the gas-phase dissociative electron attachment e⁻ + MgCl(NHMe) → Mg(NHMe) + Cl⁻ | B2GP-PLYP-D3(BJ)//ωB97X-D3(BJ) (remark: not checked against measurements) | thermochemical threshold at 0 K: 1.26 eV
gas-phase dissociative electron attachment e⁻ + BMe2(NH2) → BMe2 + NH2⁻ | CCSD(T)//ωB97X-D3(BJ) (remark: not checked against measurements) | thermochemical threshold at 0 K: 5.09 eV
gas-phase dissociative ionization e⁻ + Si(OH)3(OMe) → Si(OH)3⁺ + OCH3 + 2 e⁻ | PBE0-D3(BJ)//ωB97X-D3(BJ) (remark: not checked against measurements) | thermochemical threshold at 0 K: 11.81 eV
electron-induced dipolar dissociation of gaseous COBr2 into Br⁻ and COBr⁺ | ωB97M-V//ωB97X-D3(BJ) (remark: not checked against measurements) | thermochemical threshold at 0 K: 7.38 eV
gas-phase ion-pair formation e⁻ + BMe2(OSiMe3) → BMe(OSiMe3)⁺ + CH3⁻ + e⁻ | PBE0-D3(BJ)//ωB97X-D3(BJ) (remark: not checked against measurements) | thermochemical threshold at 0 K: 9.38 eV
gas-phase ion-pair formation e⁻ + GeMeI2 → GeMeI⁺ + I⁻ + e⁻ | r2SCAN-D4//ωB97X-D3(BJ) (remark: not checked against measurements) | thermochemical threshold at 0 K: 6.96 eV
gas-phase dissociative ionization e⁻ + IrMe(CO)4 → Ir(CO)4⁺ + CH3 + 2 e⁻ | B2GP-PLYP-D3(BJ)//ωB97X-D3(BJ) (remark: not checked against measurements) | thermochemical threshold at 0 K: 9.20 eV
gas-phase ion-pair formation e⁻ + BBr3(thf) → BBr3⁻ + THF⁺ + e⁻, thf: tetrahydrofuran | PBE0-D3(BJ)//ωB97X-D3(BJ) (remark: not checked against measurements) | thermochemical threshold at 0 K: 8.88 eV
the gas-phase dissociative ionization e⁻ + Co(MeCp)2 → Co(MeCp)⁺ + MeCp + 2 e⁻ | r2SCAN-D4//ωB97X-D3(BJ) (remark: not checked against measurements) | thermochemical threshold at 0 K: 10.55 eV
gas-phase dissociative ionization e⁻ + InMe2(OSiH3) → InMe2⁺ + SiH3O + 2 e⁻ | B2GP-PLYP-D3(BJ)//ωB97X-D3(BJ) (remark: not checked against measurements) | thermochemical threshold at 0 K: 10.16 eV
gas-phase dissociative electron attachment e⁻ + AlMe(AsH3) → Al(AsH3) + CH3⁻ | CCSD(T)//ωB97X-D3(BJ) (remark: not checked against measurements) | thermochemical threshold at 0 K: 2.86 eV
dissociative attachment of a free electron to CrO2Cl2 (gas phase, products CrOCl2⁻ and O) | B2GP-PLYP-D3(BJ)//ωB97X-D3(BJ) (remark: not checked against measurements; the double hybrid and the other functionals disagree) | thermochemical threshold at 0 K: 3.10 eV
gas-phase ion-pair formation e⁻ + HNEtMe → NHEt⁺ (rearranged) + CH3⁻ + e⁻, parent molecule: ethylmethylamine | B2GP-PLYP-D3(BJ)//ωB97X-D3(BJ) (remark: not checked against measurements) | thermochemical threshold at 0 K: 8.69 eV
gas-phase dissociative electron attachment e⁻ + V(NEtMe)3 → V(NEtMe)2⁻ + NEtMe | r2SCAN-D4//ωB97X-D3(BJ) (remark: not checked against measurements) | thermochemical threshold at 0 K: 2.71 eV
gas-phase EI fragmentation pathway AsO2H + e⁻ → As(O)H + O⁺ + 2e⁻ | B2GP-PLYP-D3(BJ)//ωB97X-D3(BJ) (remark: not checked against measurements) | thermochemical threshold at 0 K: 17.23 eV
gas-phase dissociative ionization e⁻ + SnH3(NHMe) → SnH3⁺ + NHMe + 2 e⁻ | r2SCAN-D4//ωB97X-D3(BJ) (remark: not checked against measurements) | thermochemical threshold at 0 K: 10.28 eV